Computed values

We ran DFT (LDA) on Ag<sub>12</sub>Zn<sub>3</sub>Sn (space group P4/mmm) and found that its density of electronic states g(E) within roughly 0.4 eV on either side of the Fermi level is 0.287 states/eV per atom. When AgPSe (space group Pnma) is calculated with hybrid DFT (HSE06), the density of electronic states g(E) within roughly 0.4 eV on either side of the Fermi level is 0.066 states/eV per atom. When Si substituting for Ge in Ca2PtGe3 (space group P6/mmm) (1 in 12) is calculated with DFT (PBEsol), the density of electronic states g(E) within roughly 0.4 eV on either side of the Fermi level is 0.261 states/eV per atom. We ran HSE03 on PtNiSi (space group P4/nmm) and found that its density of electronic states g(E) within roughly 0.4 eV on either side of the Fermi level is 0.110 states/eV per atom.